DFT results

| Compound | Space group | Case | Functional | Remark | Result |
|---|---|---|---|---|---|
| one Pt atom on free-standing graphene with a single C vacancy whose 3 rim atoms are replaced by N | - | where it lands | r2SCAN+rVV10 | - | Bader charge on the Pt atom 0.28 e; nearest-neighbour Pt–N distance 2.13 angstrom |
| Ru | P6_3/mmc, No. 194 | Pt replacing Ru at the I_2 fault, (0001) plane, | r²SCAN | - | Bader charge on Pt at the site closest to the fault plane -0.57 e; shortest interatomic distance from Pt at the site adjacent to the fault plane (closest site) 2.684 angstrom; platinum Bader net charge away from the fault (bulk-like site) -0.57 e; Pt nearest-neighbour distance far from the fault plane 2.671 angstrom; relaxation volume Ω_rel in the bulk-like region distant from the fault 1.7 Å^3 |
| clean Si-Co-Si trilayer-terminated CoSi2(111) | - | Pt atom (bonded to 8 C) of intact adsorbed Pt(MeCp)Me3, coverage 0.91 per nm² | r2SCAN on r2SCAN+rVV10 geometries | a charge-transfer final state, so the main line may lie higher | net Bader charge of the core-ionized platinum atom, core-hole charge included 0.43 e; screening electrons gained by the adsorbate with the core hole (Bader count, which overstates charge transfer) 0.78 |
| one Pt atom on free-standing monolayer 1H-MoS2 with Nb in place of one Mo | - | where it lands | r2SCAN+rVV10 | - | Bader charge on the Pt atom 0.09 e; local magnetic moment on the Pt atom from Hirshfeld partitioning 0.19 μ_B; total spin moment M_tot 1 μ_B; nearest-neighbour Pt–S distance 2.31 angstrom; nearest-neighbour Pt–Nb distance 2.74 angstrom |
| uncovered (111) face of platinum | - | surface Pt atom (bonded to 9 Pt, and to Ru of the adsorbate; 0.1 Å above the adsorbate-free surface's top heavy atom; one of 2 alike) beside the adsorbed product of the step RuCp2 → Ru(C5H5)* + C5H5*, coverage 0.94 per nm² | r2SCAN on r2SCAN+rVV10 geometries | the program warned about the relaxation's electronic state; the product may have lower forms | ground-state Bader charge of Pt -0.12 e; net Bader charge of the core-ionized platinum atom, core-hole charge included -0.05 e; spread of initial-state Pt 4f7/2 binding-energy shifts over like sites (maximum minus minimum) 0.09 eV |
| WSi2 | I4/mmm, No. 139 | Pt(i) defect | r²SCAN | - | Bader charge on Pt -3.07 e; local magnetic moment on Pt 0.0 μ_B; relaxation volume 27.9 Å^3; shortest Pt-Si interatomic distance 2.19 angstrom; shortest Pt-W interatomic distance 2.67 angstrom |
| single Pt atom on suspended single-layer GaSe with one V_Se in the top face | - | where it lands from below | r2SCAN+rVV10 | - | Bader charge on the Pt atom -0.45 e; local magnetic moment on the Pt atom from Hirshfeld partitioning 0.00 μ_B; total spin moment M_tot 0 μ_B; nearest-neighbour Pt–Ga distance 2.34 angstrom; nearest-neighbour Pt–Se distance 2.40 angstrom |
| one Pt atom on a free-standing 1H-MoSe2 sheet with an O impurity on one Se site of the upper surface | - | where it lands from below | r2SCAN+rVV10 | - | Bader charge on the Pt atom -0.13 e; local magnetic moment on the Pt atom from Hirshfeld partitioning 0.00 μ_B; total spin moment M_tot 0 μ_B; nearest-neighbour Pt–Se distance 2.38 angstrom; nearest-neighbour Pt–Mo distance 2.76 angstrom |
| TiSi2 | Fddd | Pt migration by the interstitial mechanism, axes a < b < c | r²SCAN | - | Bader charge of Pt in the lowest-energy configuration -2.92 e; μ(Pt) in the lowest-energy state 0.0 μ_B; ground-state relaxation volume 27.8 Å^3; shortest Pt-Si distance in the lowest-energy state 2.23 angstrom; shortest Pt-Ti distance in the lowest-energy state 2.64 angstrom |
| an extra Pt atom in amorphous TaN | - | relaxed from the largest voids, mean over sites | r²SCAN | a learned potential made the glass | net atomic charge of Pt at its resting site from Bader analysis -0.89 e; volume of the Bader basin of Pt at its resting site 20.9 Å^3; magnetic moment of Pt at rest 0.0 μ_B; nearest-neighbor distance of Pt in the relaxed structure 2.26 angstrom |
| monoclinic HfO2(010) between Pt(111) electrodes | - | Pt atom (bonded to 9 Pt at 2.71 to 3.12 Å and 1 Hf at 2.80 Å; 0.3 Å outside the electrode's outer plane) in a stack | r²SCAN | one small model of the interface | ground-state Bader charge of Pt -0.34 e |
| interstitial Pt in amorphous Ta36Si14N50 | - | relaxed from the largest voids, mean over sites | r²SCAN | a learned potential made the glass | net atomic charge of Pt at its resting site from Bader analysis -0.74 e; volume of the Bader basin of Pt at its resting site 20.4 Å^3; magnetic moment of Pt at rest 0.0 μ_B; nearest-neighbor distance of Pt in the relaxed structure 2.09 angstrom |